Within r2SCAN+rVV10, ScS2 in No. 2 is found to have a total magnetic moment per atom of 0.00 μB per atom.

Within DFT-r2SCAN, Eu3Dy2Si3 in P4/mbm (remark: 4f moments left out; the magnetic order is undecided) is found to have a total magnetic moment per atom of 2.75 μB per atom.